Computed values

compound	case	method	remark	Al 2p CLS vs. the same atom with the defect absent [eV]
amorphous Al2O3 on amorphous InGaZnO4	Al atom (bonded to 5 O at 1.79 to 2.04 Å; 1.9 Å from the defect's centre; 5.0 Å into the amorphous Al2O3 from the interface) at an O vacancy (charge 0; 4.3 Å into the amorphous Al2O3 from the interface) in a stack	HSE06 ΔSCF	atoms' shifts narrowly missed their lab check; one small model of the interface; the frozen core made Al's shifts 12% off in test molecules	-0.53